DFT results

With DFT-PBEsol, we obtain for TaV$_4$Mo (F-43m, no. 216) an atomic volume of 14.3 Å3/atom.

With DFT-r2SCAN, we obtain for MgPbSn (Fmmm, no. 69) (in the AgPbSn lattice) a N(E) within ~0.2 eV of E$_F$ of 0.442 states/eV per atom.